Q: What does r2SCAN, fully quasi-harmonic give for ThSe2 (Fm-3m)?
A: The mean linear thermal expansion coefficient at 300 K within the full quasi-harmonic approximation (r2SCAN) is 10.9 ppm/K.

Q: What does r2SCAN, fully quasi-harmonic give for Ba2LaSbO6 (R-3)?
A: The mean linear thermal expansion coefficient at 300 K within the full quasi-harmonic approximation (r2SCAN) is 8.8 ppm/K.

Q: What does DFT (r2SCAN) give for Tm2Ir5B4 (Fmmm)?
A: The mean linear thermal expansion coefficient at 300 K within the full quasi-harmonic approximation (r2SCAN) is 7.1 ppm/K and the absolute ratio of negative- to positive-Grüneisen mode contributions to thermal expansion at 300 K, calculated with r²SCAN is 0.0 %.

Q: What does DFT (r2SCAN) give for BaTb2MgO5 (Pnma)?
A: The mean linear thermal expansion coefficient at 300 K within the full quasi-harmonic approximation (r2SCAN) is 10.7 ppm/K and the absolute ratio of negative- to positive-Grüneisen mode contributions to thermal expansion at 300 K, calculated with r²SCAN is 0.0 %.

Task: estimate the DFT (r2SCAN) result for tetragonal chalcocite (Cu2S).
Answer: mean linear thermal expansion coefficient at 300 K within the full quasi-harmonic approximation (r2SCAN) 22.1 ppm/K and degree of cancellation of the positive CTE contribution by negative thermal expansion (NTE) modes at T = 300 K, calculated with r2SCAN 0.0 %

Task: estimate the r2SCAN, fully quasi-harmonic result for Ti2AlB2 (P-6m2).
Answer: mean linear thermal expansion coefficient at 300 K within the full quasi-harmonic approximation (r2SCAN) 6.6 ppm/K

Q: What does r2SCAN, fully quasi-harmonic give for SrHCl (P4/nmm)?
A: The mean linear thermal expansion coefficient at 300 K within the full quasi-harmonic approximation (r2SCAN) is 23.8 ppm/K.

Task: estimate the DFT (r2SCAN) result for Ca2ErGa3 (Cmcm).
Answer: mean linear thermal expansion coefficient at 300 K within the full quasi-harmonic approximation (r2SCAN) 16.5 ppm/K, absolute ratio of negative- to positive-Grüneisen mode contributions to thermal expansion at 300 K, calculated with r²SCAN 0.0 % and isentropic pressure derivative of temperature (∂T/∂p)_S at 300 K (r2SCAN meta-GGA) 8.5 K/GPa

Task: estimate the DFT (r2SCAN) result for NdBO3 (Pnma).
Answer: mean linear thermal expansion coefficient at 300 K within the full quasi-harmonic approximation (r2SCAN) 12.7 ppm/K and absolute ratio of negative- to positive-Grüneisen mode contributions to thermal expansion at 300 K, calculated with r²SCAN 0.0 %

Q: What does DFT (r2SCAN) give for NdTaO4 (C2/c)?
A: The mean linear thermal expansion coefficient at 300 K within the full quasi-harmonic approximation (r2SCAN) is 9.5 ppm/K and the absolute ratio of negative- to positive-Grüneisen mode contributions to thermal expansion at 300 K, calculated with r²SCAN is 0.0 %.
When NdTaO4 (C2/c) is measured, the linear thermal expansion coefficient is 9.87 10⁻⁶/K (fergusonite, dilatometry).

Q: What does DFT (r2SCAN) give for Hf4Al3 (P6/mmm)?
A: The mean linear thermal expansion coefficient at 300 K within the full quasi-harmonic approximation (r2SCAN) is 8.0 ppm/K and the degree of cancellation of the positive CTE contribution by negative thermal expansion (NTE) modes at T = 300 K, calculated with r2SCAN is 0.0 %.